First-principles data

Ta₂WZrC₄ (Cmmm, #65) | OFR2 | near-Fermi-level density of states (DOS, window half-width ≈ 0.2 eV) 0.301 states/eV per atom